Calculations on Ba2La2Cu2ZnSiO10 (space group Aea2) with r2SCAN meta-GGA yield a largest altermagnetic band splitting of 0.24 eV, an average altermagnetic (AM) splitting of opposite-spin bands of 0.059 eV and an energy of the lowest non-altermagnetic order relative to the lowest altermagnetic order of 5.1 meV per magnetic atom.
With DFT (PBE), we obtain for CrRhPt$_{2}$ (space group No. 123) a maximum local moment m$_{max}$ of 2.48 μ_B, a magnetic polarization J of 0.43 T, an abs((N_↑ − N_↓)/(N_↑ + N_↓)) at E$_{F}$ of 44 % and an energy change from FM to the most stable non-FM ordering of 29 meV per magnetic atom.